| Compound | Case | Method | Remark | O 1s binding energy shift in the initial-state approximation, relative to the O mean in the pristine film [eV] | Initial-state ΔBE(O 1s) vs. the same atom without the defect [eV] |
|---|---|---|---|---|---|
| amorphous In-Ga-Zn oxide (In:Ga:Zn = 2:3:1) | O atom (bonded to 1 In, 1 Ga and 1 Zn; 2.76 Å from the defect) at an O vacancy holding two H (charge 0; as two H on metals; the missing O was bonded to 1 In and 2 Ga; nearest metals Ga at 1.8 Å, In at 2.1 Å, Ga at 2.5 Å, Zn at 3.3 Å and Ga at 3.4 Å) | r2SCAN meta-GGA | not checked against measurements; a learned potential made the glass; with the core hole its sign may differ | -0.39 | -0.12 |
| low-density amorphous InGaZnO4 (5.53 g/cm³) | O atom (bonded to 1 In, 1 Ga and 1 Zn; 2.86 Å from the defect) at an O vacancy (charge +2; the missing O was bonded to 2 Ga and 1 Zn; nearest metals Ga at 1.8 Å, Zn at 2.0 Å, Ga at 2.1 Å, Ga at 3.3 Å and Ga at 3.7 Å) | r2SCAN meta-GGA | not checked against measurements; a learned potential made the glass; without the cell's charged background, about 0.2 eV higher per unit of positive charge; with the core hole its sign may differ | 0.53 | 0.77 |
| amorphous indium gallium zinc oxide with an atomic ratio of In:Ga:Zn = 2:2:1 | O atom (bonded to 1 In and 2 Ga; 3.43 Å from the defect) at interstitial H (charge -1; as H on metal; nearest metals In at 1.8 Å, In at 1.9 Å, Ga at 2.7 Å, Ga at 3.2 Å and In at 3.4 Å) | r2SCAN meta-GGA | not checked against measurements; a learned potential made the glass; usually not the lowest form at this charge; without the cell's charged background, about 0.2 eV higher per unit of positive charge; with the core hole its sign may differ | -0.22 | -0.01 |
| amorphous Ga2O3 | O atom (bonded to 3 Ga; 3.47 Å from the defect) at an O vacancy holding one H (charge -1; as H on metal; the missing O was bonded to 3 Ga; nearest metals Ga at 1.6 Å, Ga at 1.6 Å, Ga at 2.1 Å, Ga at 3.3 Å and Ga at 3.4 Å) | r2SCAN meta-GGA | not checked against measurements; a learned potential made the glass; metals trap two of the electrons, and in HSE06 such forms are almost never as stable as charge +1; without the cell's charged background, about 0.2 eV higher per unit of positive charge; with the core hole its sign may differ | 0.06 | 0.19 |